| Compound | Case | Method | Remark | BE(N 1s) relative to E_vac of the surface prior to adsorption (single-line experimental calibration) [eV] | ΔBE(N 1s) vs. the substrate peak [eV] |
|---|---|---|---|---|---|
| amorphous Si3N4 with 4.3 NH2 and 4.3 NH per nm² | surface N atom (bonded to H and Si, and to Si of the adsorbate; 0.3 Å below the adsorbate-free surface's top heavy atom) beside reacted SiHMe3 (split into C3H9Si (on N) and H (on Si)), coverage 0.86 per nm² | PBEsol ΔSCF on r2SCAN+rVV10 geometries | its lab check passed, but had no case like this; one small patch, and a learned potential made the glass; the surface is metastable, as it has a lower form; other products may be lower | 401.54 | 0.37 |